Computed values

With mBEEF, we obtain for the Mg_Si defect in Cr3Si-type Nb3Si (1 out of 8) a density of states within about 0.4 eV of the Fermi level of 1.055 states/eV per atom.

With r2SCAN, we obtain for the (010) surface of TiPdSi (Pnma) (3.7 Å film) a surface energy of 2.1 J/m2.